DFT results

| crystal | symmetry | method | remark | result |
|---|---|---|---|---|
| Y2Cu2O2TeSe | P4mm, no. 99 | r2SCAN with spin–orbit coupling | - | valence-band spin splitting 0.00 meV; coefficient α of the SOC-induced valence-band spin splitting 0.05 eV Å; CB spin splitting 0.00 meV; conduction-band spin-splitting constant α 0.14 eV Å |
| CrP2O6 | C2/c, no. 15 | r2SCAN+U | elastically unstable | elastic modulus c44 47.0 GPa; elastic modulus c55 41.7 GPa; elastic modulus c66 -38.2 GPa; elastic modulus c15 2.8 GPa; elastic modulus c25 -7.8 GPa; elastic modulus c35 -29.8 GPa |